Calculated properties

formula	space group	method	result
Fe2Rh4ZnGa	P4/mmm	DFT (r2SCAN)	interband ε2 (3 eV) 20; interband ε2 (5 eV) 6.5
Li4PdIrO6	C2	DFT (r2SCAN)	mean Bader charge (Li) 0.91 e; mean Bader charge (Pd) 1.39 e; mean Bader charge (Ir) 1.76 e; mean Bader charge (O) -1.13 e
YPdPt4Al2	I4/mmm	DFT (r2SCAN)	elastic constant (C11) 267 GPa; elastic constant (C12) 146 GPa; elastic constant (C13) 136 GPa; elastic constant (C33) 264 GPa; elastic constant (C44) 86.0 GPa; elastic constant (C66) 86.5 GPa
Y4Mg3Ag	P4/mmm	DFT (r2SCAN)	permittivity at 633 nm (ε1) -3.1; permittivity at 633 nm (ε2) 16
LaCeBeN3	P21/m	hybrid DFT (HSE06)	calculated least direct gap 1.56 eV; calculated band gap with spin-orbit coupling 1.44 eV
HgCd2AuO4	C2/m	hybrid DFT (HSE06)	sizes of the largest moments within atomic spheres (O) 0.29 μB; sizes of the largest moments within atomic spheres (Au) 0.24 μB
MgAl2S4	I-4	DFT (r2SCAN)	electron mass (in the ab plane) 0.43 m_e; electron mass (along c) 0.53 m_e
RbKRhCl6	P312	r2SCAN+rVV10	hole mass (in the ab plane) 16 m_e; hole mass (along c) 6.5 m_e
Sr3Au8Sn3	Pnnm	DFT (r2SCAN)	electrons per atom (filled shells, Au 5d) 9.8; band centre from the Fermi level (filled shells, Au 5d) -4.59 eV; electrons per atom (filled shells, Sn 5s) 1.6; band centre from the Fermi level (filled shells, Sn 5s) -7.65 eV; electrons per atom (filled shells, Sn 5p) 3.3; band centre from the Fermi level (filled shells, Sn 5p) -3.07 eV
Sr2Ni(SeO3)2Cl2	P21/c	r2SCAN+U	nearest neighbours (Se–O) 1.68 Å; nearest neighbours (Ni–O) 2.08 Å; nearest neighbours (Ni–Cl) 2.45 Å; nearest neighbours (Sr–O) 2.51 Å
CrFe2Pt	I-4m2	DFT (r2SCAN)	volume 13.2 Å³ per atom
Ca2AuP	Fm-3m	DFT (r2SCAN)	volume 22.6 Å³ per atom
Mg3RuAg2In3	P-62m	DFT (r2SCAN)	nearest neighbours (Ru–In) 2.73 Å; nearest neighbours (Ag–In) 2.85 Å; nearest neighbours (Mg–Ru) 2.94 Å
BaMg	Imma	DFT (r2SCAN)	width of hyperbolic range 0.00 eV; mean interband ε2 from 800 to 2500 nm 26
La2PtGa8	P4/mmm	DFT (r2SCAN)	absorption of a small sphere in water (400 to 700 nm) 14 μm²/μm³; absorption of a small sphere in water (700 to 1350 nm) 3.9 μm²/μm³
Cu5ZnSb	P4/mmm	DFT (r2SCAN)	nearest neighbours (Cu–Cu) 2.53 Å; nearest neighbours (Cu–Zn) 2.53 Å; nearest neighbours (Cu–Sb) 2.71 Å